Simulation summary

[DFT-r2SCAN] Ca1 Ge1 Pt2 Ti1 (I-4m2, No. 119): density = 9.634 g/cm³, mean distance to the nearest neighbour = 2.689 Å, lattice constant a = 4.049 Å, lattice constant c = 11.58 Å, mean distance from the Pt site to its 5 nearest neighbours = 2.581 Å
[DFT-HSE06] Ag1 Cu1 In1 Pd1 (P4mm, No. 99), in the unit cell of PdAuAgCu (remark: doubtful): mean Fermi velocity = 8.968 10⁵ m/s
[HISS] Au1 Cu6 Ge1 (P-6m2, No. 187): computed band gap = 0.00 eV
[v2-sregTM] Pb4 S2 Se1 Te1 (P4mm, No. 99): hole mass (harmonic mean over directions) = 0.423 m_e